Sc3HfN4 (I4/mmm) | r²SCAN | RMS Fermi velocity vF,rms 8.72 10⁵ m/s | plasma energy along the a direction 5.26 eV | ħω_p,b 5.26 eV | ħω_p,c 4.77 eV
hexagonal ordered Zr₀.₅Ti₀.₅ (P6̄m2) | r²SCAN | RMS Fermi velocity vF,rms 3.64 10⁵ m/s | plasma energy along the a direction 3.85 eV | ħω_p,b 3.85 eV | ħω_p,c 3.60 eV
orthorhombic SnTaS₃ (Pnma) | r²SCAN | RMS Fermi velocity vF,rms 3.27 10⁵ m/s | plasma energy along the a direction 0.81 eV | ħω_p,b 3.54 eV | ħω_p,c 1.11 eV
tetragonal In₂GeAs (P4̄m2) | r²SCAN | RMS Fermi velocity vF,rms 7.51 10⁵ m/s | plasma energy along the a direction 4.39 eV | ħω_p,b 4.39 eV | ħω_p,c 2.45 eV
KBa2SrTi2Ta2O12 (P-4m2) | r²SCAN | RMS Fermi velocity vF,rms 3.88 10⁵ m/s | plasma energy along the a direction 2.51 eV | ħω_p,b 2.51 eV | ħω_p,c 2.50 eV
Bi2Sn2Te3 (R-3m) | r²SCAN | RMS Fermi velocity vF,rms 6.52 10⁵ m/s | plasma energy along the a direction 4.68 eV | ħω_p,b 4.68 eV | ħω_p,c 4.61 eV
orthorhombic Nd₂SbTe₅ (Amm2) | r²SCAN | RMS Fermi velocity vF,rms 7.74 10⁵ m/s | plasma energy along the a direction 5.19 eV | ħω_p,b 5.42 eV | ħω_p,c 0.96 eV | ħω_p,max − ħω_p,min (r²SCAN) 4.46 eV
B2 WMo (Pm-3m) | r²SCAN | RMS Fermi velocity vF,rms 7.96 10⁵ m/s | plasma energy along the a direction 7.28 eV | ħω_p,b 7.28 eV | ħω_p,c 7.28 eV
cubic In₃Sn (Pm3̄m) | r²SCAN | RMS Fermi velocity vF,rms 14.39 10⁵ m/s | plasma energy along the a direction 9.93 eV | ħω_p,b 9.93 eV | ħω_p,c 9.93 eV
V5ReN3 (Cm) | r²SCAN | RMS Fermi velocity vF,rms 2.49 10⁵ m/s | plasma energy along the a direction 3.39 eV | ħω_p,b 3.29 eV | ħω_p,c 3.91 eV
rhombohedral Sc₄Zr₅ (R3̄m) | r²SCAN | RMS Fermi velocity vF,rms 2.77 10⁵ m/s | plasma energy along the a direction 3.28 eV | ħω_p,b 3.28 eV | ħω_p,c 1.33 eV
cubic Ac₃Sb₂S₂ (I2₁3) | r²SCAN | RMS Fermi velocity vF,rms 3.49 10⁵ m/s | plasma energy along the a direction 2.18 eV | ħω_p,b 2.18 eV | ħω_p,c 2.18 eV
rock-salt InP (Fm-3m) | r²SCAN | RMS Fermi velocity vF,rms 7.46 10⁵ m/s | plasma energy along the a direction 6.28 eV | ħω_p,b 6.28 eV | ħω_p,c 6.28 eV
trigonal Pd₂Ga₂Al (P3̄m1) | r²SCAN | RMS Fermi velocity vF,rms 9.52 10⁵ m/s | plasma energy along the a direction 6.15 eV | ħω_p,b 6.15 eV | ħω_p,c 5.20 eV
tetragonal CaY₂Au₆ (I4/mmm) | r²SCAN | RMS Fermi velocity vF,rms 6.35 10⁵ m/s | plasma energy along the a direction 4.37 eV | ħω_p,b 4.37 eV | ħω_p,c 3.67 eV
orthorhombic Mg₄NiSb (Cmce) | r²SCAN | RMS Fermi velocity vF,rms 5.92 10⁵ m/s | ratio of the second-smallest to the smallest plasma frequency 2.0
cubic MgTi₃N (Pm3̄m) | r²SCAN | RMS Fermi velocity vF,rms 3.18 10⁵ m/s | plasma energy along the a direction 3.25 eV | ħω_p,b 3.25 eV | ħω_p,c 3.25 eV
rhombohedral CoTiSe (R3m) | r²SCAN | RMS Fermi velocity vF,rms 1.64 10⁵ m/s | plasma energy along the a direction 0.94 eV | ħω_p,b 0.94 eV | ħω_p,c 1.33 eV
rhombohedral TiNbC₂ (R3̄m) | r²SCAN | RMS Fermi velocity vF,rms 6.84 10⁵ m/s | plasma energy along the a direction 5.80 eV | ħω_p,b 5.80 eV | ħω_p,c 6.03 eV
cubic TiTa₃N₄ (Pm3̄m) | r²SCAN | RMS Fermi velocity vF,rms 10.30 10⁵ m/s | plasma energy along the a direction 10.41 eV | ħω_p,b 10.41 eV | ħω_p,c 10.41 eV
Nb6Si5 (Ibam) | r²SCAN | RMS Fermi velocity vF,rms 2.76 10⁵ m/s | plasma energy along the a direction 2.50 eV | ħω_p,b 2.01 eV | ħω_p,c 2.94 eV
hexagonal CaY₂S₃ (P6₃/mmc) | r²SCAN | RMS Fermi velocity vF,rms 6.41 10⁵ m/s | plasma energy along the a direction 3.56 eV | ħω_p,b 3.56 eV | ħω_p,c 3.77 eV
rhombohedral Sn₂GeAs₂ (R3̄m) | r²SCAN | RMS Fermi velocity vF,rms 9.45 10⁵ m/s | plasma energy along the a direction 4.85 eV | ħω_p,b 4.85 eV | ħω_p,c 5.86 eV
trigonal AlS₂ (P3̄m1) | r²SCAN | RMS Fermi velocity vF,rms 5.31 10⁵ m/s | plasma energy along the a direction 3.92 eV | ħω_p,b 3.92 eV | ħω_p,c 6.28 eV | average plasma frequency parallel to the layers calculated with r2SCAN 3.92 eV
tetragonal ordered Hg₀.₂Cd₀.₈O (I4/m) | r²SCAN | RMS Fermi velocity vF,rms 2.70 10⁵ m/s | plasma energy along the a direction 1.02 eV | ħω_p,b 1.02 eV | ħω_p,c 1.20 eV
hexagonal MgTa₃N₄ (P6₃/mmc) | r²SCAN | RMS Fermi velocity vF,rms 3.18 10⁵ m/s | plasma energy along the a direction 3.56 eV | ħω_p,b 3.56 eV | ħω_p,c 2.05 eV
rhombohedral PbSn₂As₂ (R3̄m) | r²SCAN | RMS Fermi velocity vF,rms 8.73 10⁵ m/s | plasma energy along the a direction 3.99 eV | ħω_p,b 3.99 eV | ħω_p,c 4.96 eV
rhombohedral InS₂ (R3m) | r²SCAN | RMS Fermi velocity vF,rms 4.35 10⁵ m/s | plasma energy along the a direction 2.33 eV | ħω_p,b 2.33 eV | ħω_p,c 5.81 eV
hexagonal BaNb₃S₆ (P6̄2m) | r²SCAN | RMS Fermi velocity vF,rms 3.06 10⁵ m/s | plasma energy along the a direction 2.37 eV | ħω_p,b 2.37 eV | ħω_p,c 0.45 eV
hexagonal PaTcGe (P6̄2m) | r²SCAN | RMS Fermi velocity vF,rms 2.54 10⁵ m/s
cubic perovskite potassium bismuthate | r²SCAN | RMS Fermi velocity vF,rms 2.74 10⁵ m/s | plasma energy along the a direction 2.52 eV | ħω_p,b 2.52 eV | ħω_p,c 2.52 eV
orthorhombic ordered Zr₀.₂₅Ti₀.₇₅ (Pmmn) | r²SCAN | RMS Fermi velocity vF,rms 2.90 10⁵ m/s | plasma energy along the a direction 3.21 eV | ħω_p,b 3.32 eV | ħω_p,c 3.27 eV